According to DFT (r2SCAN), V2NiH6 (I4/mmm) has a bulk modulus of 139 GPa. According to DFT (r2SCAN), orthorhombic CsNiO2 (Cmce, no. 64) has a bulk modulus of 40 GPa. According to DFT (r2SCAN), luzonite-type Ga3AlAs4 has a bulk modulus of 73 GPa. At the DFT (r2SCAN) level, tetragonal CoBe3O (P-4m2, no. 115) (spin-unpolarized) shows a bulk modulus of 172 GPa. According to r2SCAN+U, SrBiFe3O7 (P21) has a bulk modulus of 82 GPa. At the DFT (r2SCAN) level, tetragonal ErMnSi (P4/nmm, no. 129) shows a bulk modulus of 90 GPa. At the r2SCAN+rVV10 level, orthorhombic MnTeCl6 (Pnn2, no. 34) shows a bulk modulus of 27 GPa. According to DFT (r2SCAN), Zr2SbAsTe2 (Pmmn) has a bulk modulus of 84 GPa.